First-principles data

When Fe3CuSb4Te4 [Pm, No. 6] is calculated with GGA-PBEsol (remark: not the ground state), the bulk modulus is 44 GPa.
When Ca3Ag2Zn7 [R-3m, No. 166] is calculated with SevenNet-0 (machine-learned potential), the bulk modulus is 50 GPa.